Compound & Space group & System & Theory & Remark & Result \\
\hline
GeSi3C3Sn & C2 & - & PET-OMAD-S (machine-learned potential) & - & K0 146 GPa \\
CSi7 & Amm2 & - & PBEsol & - & DOS within ~0.2 eV of EF 0.109 states/eV per atom \\
cubic ZrN & - & (001)-plane biaxial strain: +3% & PET-MAD-S 1.6 (machine-learned potential) & - & energy difference ΔE with respect to the unstrained lattice 32.87 meV per atom; avg. in-plane stress (+ = tension) 13.61 GPa \\
CoNiSi4 & P4/mmm & -2.4% uniaxial strain parallel to [100] & r2SCAN & - & DOS within ~0.2 eV of EF 0.164 states/eV per atom \\
TaTiRu2Co2 & Imm2 & - & PBEsol & - & density 11.28 g cm⁻³; average nearest-neighbor distance 2.524 angstrom; a-axis length 4.745 angstrom; cell parameter along the b axis 4.954 angstrom; length of lattice vector c 6.875 angstrom; mean Ti-site bond distance (CN = 16) 2.877 angstrom \\
SnCdSe2 & - & two-dimensional (2D) nanosheet, uniaxial strain of +3% parallel to the shortest primitive vector & r2SCAN & doubtful & electron affinity χ 4.22 eV \\
HfZr2TiSe8 & R3m & at 6 gigapascals & PBEsol & - & a-axis length 4.834 angstrom; length of lattice vector c 34.43 angstrom; density 7.441 g cm⁻³; average nearest-neighbor distance 2.600 angstrom; min. Se–1NN distance 2.488 angstrom; first-shell Se bond distance (max.) 2.855 angstrom \\
LiMnMo2O8 & C2/c & - & PBE+U & - & highest spin magnetic moment among all atomic sites 3.870 μ_B \\